GGA-PBEsol gives Sn substituting for Mo (site 2 of 2) in β-MgMoO4 (space group C2/m) (1 in 4) a substitution energy E$_{sub}$ of 7.1 eV.
HSE06 gives In$_\text{Mo}$ in MoWO$_{4}$ (space group #12) (1 in 6) (remark: doubtful: the cell isn't fully relaxed) a substitution energy E$_{sub}$ of 2.3 eV.
r²SCAN predicts that Pd substituting for Ni in MoNiAl10 (space group R-3) (1 in 4) has a substitution energy E$_{sub}$ of -0.7 eV.
r²SCAN gives Si$_\text{Sn}$ in SnCu$_{4}$Au (space group #216) (1 in 4) a substitution energy E$_{sub}$ of 0.5 eV.
r²SCAN gives Pb$_\text{Sn}$ (site 1 of 3) in Sn$_{4}$AgIr$_{3}$Ba$_{2}$ (space group #21) (1 in 12) a substitution energy E$_{sub}$ of 0.7 eV.
PET-OMAD-S (machine-learned potential) gives Bi$_\text{Te}$ in Cu$_{2}$AgSbTe$_{4}$ (space group #121) (1 in 20) a substitution energy E$_{sub}$ of 0.7 eV.
LDA predicts that Bi$_\text{Mg}$ in MgBaH$_{4}$ (space group #63) (1 in 8) (remark: doubtful: it includes the strain energy of another functional's geometry) has a substitution energy E$_{sub}$ of 3.8 eV.
MACE-MPA-0 (machine-learned potential) gives S$_\text{C}$ (next to 4 Nb and 2 V) in VNb$_{4}$C$_{5}$ (space group #12) (1 in 15) a substitution energy E$_{sub}$ of -0.2 eV.
r2SCAN+SOC predicts that Mo substituting for Nb in Ta2NbCN2 (space group P3m1) (1 in 4) has a substitution energy E$_{sub}$ of 0.4 eV.
r²SCAN gives Pb$_\text{Ga}$ in GaSBr (space group #31) (1 in 8) (remark: doubtful: it includes the strain energy of another functional's geometry) a substitution energy E$_{sub}$ of 1.8 eV.
GGA-PBEsol gives Nb$_\text{Si}$ in Ba$_{3}$SiO$_{5}$ (tribarium silicate) (space group #140) (1 in 4) a substitution energy E$_{sub}$ of 3.4 eV.
HSE06+D3(BJ) gives I$_\text{S}$ (site 1 of 5) in Sn$_{3}$ZrS$_{5}$Te$_{3}$ (space group #156) (1 in 15) a substitution energy E$_{sub}$ of 0.1 eV.
MACE-MPA-0 (machine-learned potential) predicts that Cd$_\text{Ga}$ (site 3 of 4) in AlGa$_{4}$P$_{2}$Sb$_{3}$ (space group #160) (1 in 16) has a substitution energy E$_{sub}$ of 0.1 eV.
MACE-MPA-0 (machine-learned potential) gives Pb$_\text{Al}$ (12-fold site) in Al$_{3}$Co$_{3}$Ti$_{2}$ (space group #99) (1 in 12) a substitution energy E$_{sub}$ of 2.0 eV.
r²SCAN predicts that C substituting for N (next to 6 V) in ZrTi2V2N5 (space group R-3m) (1 in 20) has a substitution energy E$_{sub}$ of 1.0 eV.
PET-MAD-S 1.6 (machine-learned potential) predicts that Hg$_\text{Cd}$ in CdAg$_{2}$SiSe$_{3}$Te (space group #8) (1 in 4) has a substitution energy E$_{sub}$ of 0.9 eV.